DFT results

Within scalar-relativistic PBE0, the F + Lu system (two neutral atoms in free space) (lowest-energy electronic solution found, vs. two non-interacting atoms) (remark: not checked against measurements) is found to have an interaction energy (1.1 Å apart) of 30.77 eV, an interaction energy (1.2 Å apart) of 16.29 eV, an interaction energy (1.3 Å apart) of 6.901 eV, an interaction energy (1.4 Å apart) of 0.840 eV, an interaction energy (1.5 Å apart) of -2.961 eV and an interaction energy (1.6 Å apart) of -5.232 eV.
the Ni + Cs system (two neutral atoms in free space) (lowest-energy electronic solution found, vs. two non-interacting atoms) was studied in scalar-relativistic r2SCAN (remark: not checked against measurements), where its interaction energy (1.3 Å apart) equals 36.43 eV, its interaction energy (1.4 Å apart) equals 22.45 eV, its interaction energy (1.5 Å apart) equals 13.48 eV, its interaction energy (1.6 Å apart) equals 7.732 eV, its interaction energy (1.8 Å apart) equals 1.869 eV and its interaction energy (2 Å apart) equals -0.183 eV.
Within scalar-relativistic Hartree-Fock, the Be + Cu system (two neutral atoms in free space) (lowest-energy electronic solution found, vs. two non-interacting atoms) (remark: not checked against measurements) is found to have an interaction energy (1.4 Å apart) of 4.105 eV, an interaction energy (1.5 Å apart) of 2.712 eV, an interaction energy (1.6 Å apart) of 1.720 eV and an interaction energy (1.8 Å apart) of 0.530 eV.
the P + S system (two neutral atoms in free space) (lowest-energy electronic solution found, vs. two non-interacting atoms) was studied in scalar-relativistic Hartree-Fock (remark: not checked against measurements), where its interaction energy (1.5 Å apart) equals 3.172 eV, its interaction energy (1.6 Å apart) equals 0.392 eV and its interaction energy (1.8 Å apart) equals -1.726 eV.